DFT (r2SCAN) run on Ca2Ru2BP2 (C2/m, No. 12) finished: lightness (L*) = 68, color coordinate a* = 3, colour coordinate b* = -3, C* = 4
DFT (r2SCAN) run on AuCu3-type USn3 finished: lightness (L*) = 85, color coordinate a* = 0.00, colour coordinate b* = 3, C* = 3
DFT (r2SCAN) run on Ni3RhPt2 (P4/mmm, No. 123) finished: lightness (L*) = 87, color coordinate a* = 1, colour coordinate b* = 3, C* = 3
DFT (r2SCAN) run on Pd8In2P (Immm, No. 71) finished: lightness (L*) = 81, color coordinate a* = 0.00, colour coordinate b* = 7, C* = 7